With r²SCAN+rVV10 shifted to the HSE06 gap, we obtain for Tl2MnSiS4 (C2/c, monoclinic) a direct absorption edge (α = 1 μm⁻¹) of 2.99 eV, a computed absorption onset energy minus bandgap of 0.07 eV, a direct absorption edge (α = 10 μm⁻¹) of 3.24 eV, a direct optical absorption coefficient α at λ = 589 nm of 0.00 per μm and a limiting efficiency of a 0.5-micrometre-thick solar cell based on the direct absorption spectrum of 4.6 %. Calculations on HfNbPt4 (C2/m, monoclinic) with r²SCAN yield an absorptive part of the interband relative permittivity at 3 eV of 25 and an absorptive part of the interband relative permittivity at 5 eV of 13.